First-principles data

We ran LDA on r2SCAN+rVV10 geometries on a short-circuited metal-insulator-metal stack (metal: Mo(110), insulator: wurtzite Al0.67Sc0.33N(0001)) (8 cation planes thick, ordered alloy with zigzag chains of the rarer cation, bcc Mo strained to fit the film, single domain, with Mg in place of all the outermost cations at its top interface, polarized toward the top interface) (remark: not checked against measurements; an interface reacted) and found that its out-of-plane electric field Ez inside the film (negative if antiparallel to P) is 0.8 MV/cm.